The band of the antisymmetric Mo-F stretch of F bonded to Mo (mixed with the bend of OH bonded to two Al; the higher in wavenumber of 2 such; 2 modes per cell) at the reacting site after the step O-H* + MoF6 → O-MoF5* + HF on hydroxylated α-Al2O3(0001), with 15.3 bridging OH per nm² (1.4 nm² cell) was studied in r2SCAN+rVV10 (remark: the product may have lower forms), where its average bond length for the stretching mode equals 1.877 angstrom and its longitudinal interatomic force constant (Cartesian IFC) of the bond equals 19.4 eV/Å².
gaseous SiFI3 (name: fluorotriiodosilane) was studied in binary-encounter-Bethe (BEB) theory on G0W0 levels//ωB97X-D3(BJ) (remark: this method missed its lab check), where its maximum total ionisation cross section by electron impact equals 19.5 Å².
Within PBE0-D3(BJ)/SMD//B3LYP-D4 with 12 explicit outer waters, [Ga(H₂O)₆]3+ + C₆H₈N₃O₂- = [Ga(C₆H₈N₃O₂)(H₂O)₃]2+ + 3 H₂O (aqueous) (ligand, in any protonation state: L-histidinate) (remark: the same calculation in ωB97M-V/SMD missed its lab check; the method's mean absolute error on like measurements is 3.3 log units) is found to have a decadic logarithm of the complexation constant at 25 °C of 16.3.
Within r2SCAN meta-GGA, a Zn atom (bonded to 4 O; 3.51 Å from the defect) at interstitial H (charge +1; as a hydroxyl; nearest metals In at 2.6 Å, Ga at 2.7 Å, In at 2.7 Å, In at 2.9 Å and In at 3.0 Å) in amorphous In-Ga-Zn oxide (In:Ga:Zn = 3:1:1) (remark: not checked against measurements; a learned potential made the glass; without the cell's charged background, about 0.2 eV higher per unit of positive charge; with the core hole its sign may differ) is found to have a ΔEB(Zn 1s, initial state) with respect to the pristine-film Zn average of 0.30 eV and a defect-induced initial-state shift in the Zn 1s binding energy of the same atom of 0.10 eV.
One impact of a neutral 50 eV Ar atom on H-terminated Si(111) with 5.2 H per nm² replaced by Cl (incident along the normal, aimed at a point 0.1 Å from the highest Si atom, on a line that passes 0.10 Å from H 1.5 Å above the top and 0.10 Å from Si at the top, slab at 0 K, depths below the host's highest atom, negative above it) was studied in r2SCAN molecular dynamics (remark: one trajectory, not a mean), where its depth of the incident particle at 0.8 fs equals -4.44 angstrom, its depth of the incident particle at 5 fs equals -3.79 angstrom, its depth of the incident particle at 9.2 fs equals -3.15 angstrom, its depth of the incident particle at 13.4 fs equals -2.51 angstrom, its depth of the incident particle at 17.3 fs equals -1.98 angstrom and its depth of the incident particle at 18.2 fs equals -1.86 angstrom.
As at the Σ5 (310)[001] symmetric tilt grain boundary in fcc Cu (substituting for Cu 2.1 Å from the boundary plane, one solute atom per 0.81 nm²) was studied in r2SCAN meta-GGA (remark: this method missed its lab check), where its impurity segregation energy with respect to the substitutional position in bulk Cu (negative = attractive) equals -0.23 eV.
Within RPBE on rescaled r2SCAN geometries, interstitial F (Fᵢ) diffusion in trigonal tungsten semicarbide (P3̄1m) (remark: not checked against measurements; reaching this path from the most stable site may cost more) is found to have a migration barrier for 3D diffusion without ZPE correction of 2.27 eV and a migration energy Em for three-dimensional diffusion including r2SCAN ZPE of 2.31 eV.
The reaction CH3Cl(g) → CH3* + Cl* (dissociative adsorption; CH3 goes to the C atom and Cl to the Si atom) at two bonded surface atoms (bare Si and bare C) on 4H-SiC(112̄0) passivated with hydrogen except at the sites involved (1.07 nm² cell) was studied in HSE06-D3(BJ)//r2SCAN+rVV10 (remark: its electronic state is in doubt; its k-points omit Γ, so the gap may be too wide), where its calculated band gap Eg of the thin slab with surface states at the transition-state geometry equals 0.58 eV.